Compound  Symmetry  Case  Theory  Remark  Aluminum-27 A-tensor principal value closest to zero [MHz]  Intermediate-magnitude principal value of the ²⁷Al hyperfine tensor [MHz]  Largest-magnitude principal value of the ²⁷Al hyperfine tensor [MHz]
α-alumina  R3̄c  ruthenium interstitial (Ruᵢ), charge +3, spin 1/2, about C1 symmetry, nucleus: Al with 6 O at 1.85 to 1.99 Å, 3.37 Å from the atom with the most spin, the higher in isotropic coupling's size of 2 such  hybrid DFT (HSE06)  the isotropic part lacks core polarization  7.47  7.61  11.5